Calculated properties

r2SCAN+rVV10 with HSE06 band edges run on trigonal Te(101̄0) deposited on TiO₂(110) [P4₂/mnm], fit 2 finished: valence offset (film less substrate) = 2.85 eV, conduction offset (film less substrate) = -0.111 eV
r2SCAN+rVV10 run on Y₃ThN₄ (No. 65) finished: work of adhesion to Cu(001) by r2SCAN+rVV10 = 2.02 J/m², wetting ratio with Cu(001) by r2SCAN+rVV10 = 0.49
r2SCAN+rVV10 with HSE06 band edges run on cubic Ti₃AlC(100)/orthorhombic Ca₂Ge(100) Schottky contact (remark: this method failed a lab check: a barrier's change between two metals on one substrate) finished: electron barrier = 0.279 eV, hole barrier = 0.416 eV
r2SCAN+rVV10 run on CuAu(101)/β-gallia-structured Al₂O₃(100) stack finished: spacing = 2.58 Å
r2SCAN+rVV10 run on cubic BaSe(100)/hexagonal ZnO(101̄0) finished: work of separation = 0.898 J/m², shortest distance across = 2.47 Å, interface dipole = -1.38 eV
r2SCAN+rVV10 with HSE06 band edges run on trigonal ZrS₂(0001) deposited on trigonal CaMg₂N₂(0001) finished: valence offset (film less substrate) = -0.651 eV, conduction offset (film less substrate) = -2.29 eV
r2SCAN+rVV10 run on P-3m1 TiS2(0001) on Ia-3 Lu2O3(110) finished: work of separation = 0.545 J/m², shortest distance across = 2.75 Å, interface dipole = 0.948 eV
r2SCAN+rVV10 with HSE06 band edges run on hexagonal CaIn₂P₂(0001) deposited on tetragonal CdAs₂(100) finished: valence offset (film less substrate) = 0.674 eV, conduction offset (film less substrate) = 0.906 eV